Q: What does r2SCAN on HSE06 geometries give for a defect pair of a substitutional P impurity at the C site and a substitutional vanadium impurity at the Si site in 4H-silicon carbide (No. 186) (4H polytype, charge +1, spin 1/2, on the quasi-cubic site of C and the quasi-cubic site of Si, about Cs symmetry, nucleus: C with 4 Si at 1.86 to 1.89 Å, 4.03 Å from the atom with the most spin, mean of 2 alike) (remark: in a test radical the isotropic part was over 25% off the all-electron value)?
A: The isotropic HFCC for ¹³C is 9.41 MHz and the dipolar ¹³C hyperfine coupling constant T (A∥ = a_iso + 2T) is 1.03 MHz.

Task: estimate the DD-PBE0 on HSE06 geometries result for a Be substitutional (BeC) in cubic diamond (carbon) (charge +1, spin 3/2, about Td symmetry, nucleus: C with 4 C at 1.51 to 1.55 Å, 2.53 Å from the atom with the most spin, mean of 12 alike).
Answer: isotropic HFCC for ¹³C -1.76 MHz, dipolar ¹³C hyperfine coupling constant T (A∥ = a_iso + 2T) 1.24 MHz and net spin within the atom's Voronoi cell 0.026 electrons